Calculated properties

According to r²SCAN, an O atom (bonded to 3 In; 1.74 Å from the defect) at interstitial H (charge -1; as a hydroxyl; nearest metals In at 2.3 Å, Zn at 2.4 Å, In at 2.5 Å, In at 2.7 Å and In at 2.9 Å) in amorphous In-Ga-Zn-O (In:Ga:Zn = 10:1:1) (remark: not checked against measurements; a learned potential made the glass; it may ionize in a larger cell; metals trap two of the electrons, and in HSE06 such forms are almost never as stable as charge +1; includes a lasting rearrangement of the glass; without the cell's charged background, about 0.2 eV higher per unit of positive charge; with the core hole its sign may differ) has an initial-state ΔBE(O 1s) vs. the O mean in the defect-free film of -0.06 eV and a ΔEB(O 1s, initial state) with respect to the same site in the defect-free cell of 0.21 eV.

According to r²SCAN, P_S substitutional defect at a 30° Shockley partial with S core in zinc sulfide (ZnS) in F4̄3m, No. 216 (Burgers vector 1/6⟨112⟩, line along ⟨110⟩, glide plane (111), core structure: glide set, unreconstructed, one defect per 15.2 Å of line) (remark: not checked against measurements) has a (0/-1) transition level above the bulk valence band maximum for the defect in bulk material of 0.46 eV.